DFT results

monoclinic BaLu2O4 (P2/c) | DFT-r2SCAN | magnetic moment: 0.00 μB per atom
orthorhombic K4WZnP4 (I222) | DFT-PBE | magnetic moment: 0.00 μB per atom
YAgSe2 (P-3m1) | HSEsol | computed least direct gap: 2.20 eV | density: 6.33 g/cm³ | energy above competing phases: 30 meV/atom; vs measured: YAgSe2 (orthorhombic, AgErSe2 type, P212121): density 5.79 g/cm³ (X-ray density)
tetragonal europium(III) oxyiodide (P4/nmm) | r2SCAN+rVV10 | shear modulus: 20 GPa | Young's modulus: 49 GPa